amorphous SiO2 surface with an OH density of 4.1 nm⁻², (cyclopentadienyl)tris(dimethylamido)hafnium adsorbed on a full inhibitor layer of butyl(dimethylamino)dimethylsilane (bound by SiMe2(nBu)(NMe2) + H* → SiC6H15* + C2H7N; 2.1 per nm²), less one molecule per cell,, at a gas pressure of 10 Pa, in a 1.45 nm² simulation cell by transition-state theory on optB88-vdW//r2SCAN+rVV10 (remark: not checked against measurements; one patch of a glass that a learned potential made; the slab has a lower form; with estimated vibrations) -> log10 of the equilibrium fractional coverage by the intact molecule at 250 °C, ignoring reactions -3.2
amorphous HfO2 surface with an OH density of 6.7 nm⁻², tetrakis(dimethylamido)hafnium adsorbed on a full inhibitor layer of (dimethylamino)trimethylsilane (bound by SiMe3(NMe2) + H* → SiC3H9* + C2H7N; 2.5 per nm²), less one molecule per cell,, at a gas pressure of 10 Pa, in a 1.19 nm² simulation cell by transition-state theory on r2SCAN+rVV10 (remark: not checked against measurements; one patch of a glass that a learned potential made; with estimated vibrations) -> log10 of the equilibrium fractional coverage by the intact molecule at 250 °C, ignoring reactions -6.1
TiN (100), bare, bis(ethylcyclopentadienyl)ruthenium adsorbed on a full inhibitor layer of aniline (bound by aniline → C6H6N* + ½ H2; 4.5 per nm²), less one molecule per cell,, at a gas pressure of 10 Pa, in a 1.78 nm² simulation cell by transition-state theory on rev-vdW-DF2//r2SCAN+rVV10 (remark: not checked against measurements; its electronic state is in doubt; with estimated vibrations) -> log10 of the equilibrium fractional coverage by the intact molecule at 250 °C, ignoring reactions -8.0
a-Si3N4 surface bearing 4.3 NH2 groups and 4.3 NH groups per nm², tricarbonyl(trimethylenemethane)ruthenium adsorbed, at a gas pressure of 10 Pa, in a 1.16 nm² simulation cell by transition-state theory on optB88-vdW//r2SCAN+rVV10 (remark: not checked against measurements; one patch of a glass that a learned potential made; the slab has a lower form) -> log10 of the equilibrium fractional coverage by the intact molecule at 250 °C, ignoring reactions -6.5